DFT results

beta-Si3N4 [P63/m], Os on Si's site, charge +2, spin 1, about Cs symmetry, nucleus: Si with 4 N at 1.71 to 1.80 Å, 3.26 Å from the atom with the most spin, mean of 2 alike; r2SCAN on HSE06 geometries (remark: the ground state is unsure); N↑ − N↓ in the atom's Voronoi cell: 0.011 electrons
4H-carborundum, Cl atom occupying a C lattice site neighboring a vanadium atom occupying a Si lattice site, 4H polytype, charge +3, spin 1/2, on the quasi-cubic site of C and the quasi-cubic site of Si, about Cs symmetry, nucleus: Si with 4 C at 1.85 to 1.94 Å and 1 V at 2.62 Å, 2.62 Å from the atom with the most spin, mean of 2 alike; r2SCAN on HSE06 geometries; N↑ − N↓ in the atom's Voronoi cell: 0.014 electrons
monoclinic hafnium dioxide [P21/c], Nb atom occupying a Hf lattice site neighboring an O vacancy, charge -1, spin 1, on the O site with 4 Hf at a mean 2.20 Å, about C1 symmetry, nucleus: Hf with 6 O at 2.00 to 2.27 Å, 3.28 Å from the atom with the most spin; r2SCAN on HSE06 geometries; N↑ − N↓ in the atom's Voronoi cell: -0.005 electrons
w-aluminium nitride, C atom occupying a N lattice site neighboring a Ti atom occupying an Al lattice site, charge -1, spin 1/2, about Cs symmetry, nucleus: Ti with 1 C at 1.93 Å and 3 N at 2.02 to 2.10 Å, part of the defect and with the most spin; r2SCAN on HSE06 geometries; N↑ − N↓ in the atom's Voronoi cell: 0.823 electrons
HfSiO4 (hafnium orthosilicate) [I41/amd], B atom occupying a Si lattice site neighboring an O vacancy, charge 0, spin 1/2, about Cs symmetry, nucleus: Si with 4 O at 1.62 to 1.63 Å, 3.6 Å from the atom with the most spin; HSE06; N↑ − N↓ in the atom's Voronoi cell: 0.003 electrons; s contribution to the site's PAW-sphere spin magnetisation: 0.001 electrons; N_p↑ − N_p↓ in the atom's PAW sphere: 0.002 electrons
zircon (ZrSiO4), Zr vacancy, charge -1, spin 1/2, about C1 symmetry, nucleus: Si with 4 O at 1.63 Å, 3.47 Å from the atom with the most spin; r2SCAN on HSE06 geometries (remark: this charge is never the stable one; the state is in doubt); N↑ − N↓ in the atom's Voronoi cell: 0.000 electrons
HfZrO4 [Pc], Ga on Hf's site next to Ti on Hf's site, polar orthorhombic phase, Hf and Zr in alternate (001) planes, charge 0, spin 1/2, about C1 symmetry, nucleus: Ti with 7 O at 1.85 to 2.38 Å, part of the defect, 1.85 Å from the atom with the most spin; PBEsol on HSE06 geometries (remark: a lower, rearranged state exists); N↑ − N↓ in the atom's Voronoi cell: -0.018 electrons
diamond-cubic Ge [Fd-3m], C on Ge's site next to a vacancy of Ge, at the measured lattice, charge -3, spin 1/2, about Cs symmetry, nucleus: Ge with 4 Ge at 2.45 to 2.46 Å, 5.8 Å from the atom with the most spin, mean of 2 alike; DD-PBE0 on HSE06 geometries; N↑ − N↓ in the atom's Voronoi cell: 0.015 electrons
diamond cubic Si [Fd-3m], Pt on Si's site next to interstitial Li, charge -1, spin 1, about Cs symmetry, nucleus: Si with 4 Si at 2.36 Å, 5.96 Å from the atom with the most spin, mean of 4 alike; DD-PBE0 on HSE06 geometries (remark: the ground state is unsure; sensitive to the k-mesh); N↑ − N↓ in the atom's Voronoi cell: 0.030 electrons
hexagonal boron nitride, Si atom occupying a B lattice site neighboring a N vacancy, at the measured lattice, charge -1, spin 1/2, about C2 symmetry, nucleus: Si with 2 N at 1.85 to 1.86 Å and 2 B at 1.96 to 1.97 Å, part of the defect and with the most spin; PBEsol on HSE06 geometries; N↑ − N↓ in the atom's Voronoi cell: 0.323 electrons
rutile stannic oxide [P42/mnm], Al atom occupying a Sn lattice site neighboring a Zn atom occupying a Sn lattice site, charge -2, spin 1/2, about Cs symmetry, nucleus: Sn with 6 O at 1.99 to 2.15 Å, 2.15 Å from the atom with the most spin; DD-PBE0 on HSE06 geometries; N↑ − N↓ in the atom's Voronoi cell: -0.006 electrons
hexagonal lanthanum(III) oxide [P-3m1], Ni atom occupying a La lattice site, charge -1, spin 1, about C3v symmetry, nucleus: La with 7 O at 2.33 to 2.80 Å, 3.32 Å from the atom with the most spin, mean of 3 alike; HSE06; N↑ − N↓ in the atom's Voronoi cell: 0.000 electrons
cubic gallium(III) phosphide, Ge atom occupying a P lattice site, charge 0, spin 1/2, about C1 symmetry, nucleus: Ga with 3 P at 2.34 to 2.36 Å and 1 Ge at 2.52 Å, 2.52 Å from the atom with the most spin; HSE06 (remark: sensitive to the k-mesh); N↑ − N↓ in the atom's Voronoi cell: 0.137 electrons; s contribution to the site's PAW-sphere spin magnetisation: 0.007 electrons; N_p↑ − N_p↓ in the atom's PAW sphere: 0.113 electrons; d-projected spin magnetization within the atom's PAW sphere: 0.017 electrons
C [Fd-3m], Be on C's site next to Mg on C's site, charge -1, spin 1/2, about Cs symmetry, nucleus: C with 4 C at 1.50 to 1.55 Å, 1.5 Å from the atom with the most spin, mean of 2 alike; r2SCAN on HSE06 geometries; N↑ − N↓ in the atom's Voronoi cell: 0.004 electrons
monoclinic zirconium oxide [P21/c], C atom occupying an O lattice site neighboring an Y atom occupying a Zr lattice site, charge 0, spin 1/2, on the O site with 3 Zr at a mean 2.09 Å, about C1 symmetry, nucleus: O with 3 Zr at 2.04 to 2.15 Å, 2.74 Å from the atom with the most spin; r2SCAN on HSE06 geometries; N↑ − N↓ in the atom's Voronoi cell: 0.032 electrons
α-quartz silicon dioxide [P3221], N atom occupying an O lattice site neighboring a Zr atom occupying a Si lattice site, charge +2, spin 1/2, about C1 symmetry, nucleus: Si with 3 O at 1.58 to 1.69 Å and 1 N at 1.79 Å, 1.79 Å from the atom with the most spin; DD-PBE0 on HSE06 geometries; N↑ − N↓ in the atom's Voronoi cell: 0.009 electrons
anatase titania [I41/amd], Cr atom occupying a Ti lattice site, charge 0, spin 1, about C2v symmetry, nucleus: Ti with 6 O at 1.94 to 1.98 Å, 3.75 Å from the atom with the most spin, mean of 2 alike; r2SCAN on HSE06 geometries; N↑ − N↓ in the atom's Voronoi cell: 0.006 electrons
α-Al2O3 [R-3c], interstitial Mo, charge +1, spin 1/2, about Ci symmetry, nucleus: Al with 6 O at 1.83 to 2.00 Å, 2.85 Å from the atom with the most spin, mean of 2 alike; DD-PBE0 on HSE06 geometries; N↑ − N↓ in the atom's Voronoi cell: 0.004 electrons
cubic Y2O3 [Ia-3], Al on Y's site next to Zr on Y's site, charge 0, spin 1/2, on the Y site with 6 O at a mean 2.28 Å and the Y site with 6 O at a mean 2.28 Å, about C1 symmetry, nucleus: Y with 6 O at 2.24 to 2.39 Å, 3.84 Å from the atom with the most spin; r2SCAN on HSE06 geometries; N↑ − N↓ in the atom's Voronoi cell: 0.111 electrons
zinc-blende SiGe [F-43m], Ta atom occupying a Si lattice site, an ordered alloy, charge 0, spin 1/2, about D2d symmetry, nucleus: Si with 4 Ge at 2.39 to 2.41 Å, 3.97 Å from the atom with the most spin, mean of 8 alike; r2SCAN on HSE06 geometries; N↑ − N↓ in the atom's Voronoi cell: 0.015 electrons
cubic gallium(III) arsenide, Ga-on-As antisite neighboring a S atom occupying an As lattice site, charge 0, spin 1/2, about C1 symmetry, nucleus: Ga with 1 Ga at 2.37 Å and 3 As at 2.46 to 2.47 Å, 2.37 Å from the atom with the most spin; r2SCAN on HSE06 geometries (remark: sensitive to the k-mesh); N↑ − N↓ in the atom's Voronoi cell: 0.002 electrons